Calculated properties

At the r2SCAN on r2SCAN+rVV10 geometries level, a surface Ta atom (bonded to 10 Ta, and to O of the adsorbate; 0.1 Å above the adsorbate-free surface's top heavy atom; Ta-Ta 2.85 to 3.39 Å, Ta-adsorbate O 2.09 Å) beside intact adsorbed hexafluoroacetylacetone (enol) on uncovered (110) face of tantalum (surface coverage 0.81 nm⁻²) shows a Bader charge on Ta in the ground state of 0.41 e and a QTAIM charge of Ta in the presence of the core hole, including the hole's charge of -0.29 e.